DFT results

4H-SiC (P6_3mc), complex formed by a silicon-on-carbon antisite defect and magnesium on the silicon site, on the quasi-cubic site of C and the quasi-cubic site of Si, net spin 1 μB at charge +3 and 2 μB at charge +2 by DFT-r2SCAN (remark: it has rearranged away from the named sites; one charge is never the lowest (negative U); one vibration describes it poorly; such barriers missed their lab check, and real ones can be far lower) -> classical activation energy for electron capture at charge +3, from the CC diagram 2.09 eV, Marcus-theory energy barrier to electron capture, initial charge +3 0.66 eV, Marcus-theory energy barrier to hole capture, initial charge +2 0.04 eV
alpha-Al2O3 (R-3c), Ga on Al's site next to a vacancy of O, net spin 0 μB at charge +2 and 1 μB at charge +1, in a metastable form at charge +1 by HISS (remark: one charge is never the lowest (negative U); from an extrapolated curve; such barriers missed their lab check, and real ones can be far lower) -> classical activation energy for electron capture at charge +2, from the CC diagram 2.39 eV